* w-Al0.67Sc0.33N with 6.25% O on the anion sublattice and 2.08% compensating vacancies on the cation sublattice, no applied stress, one SQS realization with cell contents Al31Sc16N45O3: r²SCAN (remark: not checked against measurements) lattice constant a 3.265 Å, lattice constant c 5.016 Å
* cubic SiC (carborundum) [#216], shear displacement of 1/2[1-10] across the (111) slip plane, shuffle-type slip, interplanar direction extended by 3%, energy counted with the work against the fixed normal stress: HSE06 on r2SCAN geometries (remark: not checked against measurements) unstable stacking fault energy (also relaxed sideways) 3750 mJ/m²
* HfO2(-111) (monoclinic, fluorinated surface, 18.3 F/nm²), ligand transfer F* + SiCl3(CH3) → Cl* + SiFCl2(CH3), which hands Cl to a top Hf atom (originally bonded to 5 F and 3 O), 1.31 nm² surface cell: RPBE//r2SCAN+rVV10 (remark: not checked against measurements; the product has a lower form; the starting site has a lower form; the surface is metastable, as it has a lower form) reaction energy (from the separated reactants to the separated products) 1.17 eV, desorption energy of the gaseous product -0.09 eV
* oxygen vacancy in a metal-insulator-metal structure with amorphous Al2O3 and W(110) electrodes, site coordinated to 1 Al and 3 W, 1.3 Å from the electrode's surface plane at interface 2, 8.8×10¹³ cm⁻²: r²SCAN (remark: one site in one model; only its sign was checked against measurements) shift of the electron barrier (positive if the effective work function rises) -0.06 eV
* Mo(110) surface with a 1/2 ML (2×1) oxygen overlayer in threefold sites, surface Mo atom (bonded to O and 10 Mo, and to Cl of the adsorbate; 1.1 Å below the adsorbate-free surface's top heavy atom; one of 2 alike) beside intact adsorbed HfCl4, adsorbed at an areal density of 0.89/nm²: r2SCAN ΔSCF on r2SCAN+rVV10 geometries (remark: its lab check passed, but had no case like this; at best metastable, as a reacted form is lower) core-level Mo 3d5/2 binding energy (from the Fermi level, calibrated to one measured line) 228.00 eV, core-level Mo 3d5/2 binding-energy shift (relative to the substrate's own line) 0.10 eV, initial-state part of the Mo 3d5/2 shift (relative to the substrate's own line) 0.27 eV, final-state (screening) part of the Mo 3d5/2 shift (relative to the substrate's own line) -0.17 eV
* N diffusion toward the bulk at the Ru(0001) surface, 6 N adatoms per cell (10.5 per nm²), the least tightly bound one going from its lowest-energy adsorbed state to its lowest-energy absorbed state up to 2.15 Å deep, the rest staying on the surface: rev-vdW-DF2 + harmonic transition-state theory (remark: not checked against measurements; metastable, as a structure with two adatoms bonded lies lower) log10 of the rate constant in s⁻¹ (200 °C) -7.2, log10 of the rate constant in s⁻¹ (300 °C) -3.7, log10 of the rate constant in s⁻¹ (400 °C) -1.2
* ZrO2 in non-crystalline form, one Kr atom, lowest-energy site in one cell, centered 2.08 Å from the nearest atom of the pristine glass, shortest contact Kr–O 2.70 Å: PBE0-D3(BJ) on r2SCAN+rVV10 geometries (remark: not checked against measurements; a learned potential made the glass) solution energy (from the free gas, negative if bound) 1.76 eV
* Si–O bond cleavage in the silicon oxynitride cluster model Si(OSiH3)2(NH2)-OSiH3 by HF together with H3O⁺ in aqueous solution, associative route in 1 M pre-associated etchant with 3 extra explicit solvent waters: r2SCAN-D4/SMD//B3LYP-D4 (remark: this method missed its lab check) Gibbs energy of the fourth transition state relative to the separated reactants (Si-O breaks, 25 °C) -8.5 kJ/mol, Gibbs energy of the product complex relative to the separated reactants (25 °C) -30.5 kJ/mol